Simulation summary

single H atom inserted into amorphous TaC, not ZPE-corrected, lowest-energy site of one cell, surrounding Ta atoms at 1.97, 2.02 and 2.03 Å | RPBE on rescaled r²SCAN geometries (remark: not checked against measurements; a learned potential made the glass) | solution energy E_sol at the lowest-energy site (per atom, referenced to H2 gas): -0.18 eV
an extra Cl atom in amorphous W2C, mean over cells, without zero-point energy | r2SCAN (remark: not checked against measurements; a most stable site has a host atom moved to another place, and a lower one may have been missed; a site's energy may be too low, if the glass itself settled; a learned potential made the glass) | solution energy E_sol at the lowest-energy site (per atom, referenced to Cl2 gas): 1.54 eV
single N atom inserted into amorphous W2C, averaged over structural models, ZPE neglected | PBEsol on rescaled r²SCAN geometries (remark: not checked against measurements; a most stable site has a host atom moved to another place, and a lower one may have been missed; a learned potential made the glass) | solution energy E_sol at the lowest-energy site (per atom, referenced to N2 gas): -1.32 eV
an extra N atom in amorphous Ta50C25N25, in one cell, at the most stable site, with nearby atoms Ta 2.10, Ta 2.14, Ta 2.15, Ta 2.19, Ta 2.25 Å away, without zero-point energy | RPBE on rescaled r²SCAN geometries (remark: not checked against measurements; a learned potential made the glass) | solution energy E_sol at the lowest-energy site (per atom, referenced to N2 gas): -1.27 eV
single S atom inserted into amorphous Ti37Al27C36, averaged over structural models, ZPE neglected | RPBE on rescaled r²SCAN geometries (remark: not checked against measurements; a site's energy may be too low, if the glass itself settled; a cell of the glass isn't fully settled; a most stable site has a host atom moved to another place, and a lower one may have been missed; the glass itself settled at a site, which makes this unsure; a learned potential made the glass) | lowest site solution energy per atom referenced to gaseous S2 in its triplet state: -1.71 eV
single B atom inserted into amorphous Al60Ti40, averaged over structural models, ZPE neglected | r2SCAN (remark: not checked against measurements; a site's energy may be too low, if the glass itself settled; a most stable site has a host atom moved to another place, and a lower one may have been missed; a learned potential made the glass) | solution energy per atom at the lowest-energy site, referenced to α-rhombohedral B: -0.98 eV | E_a for diffusion: 2.07 eV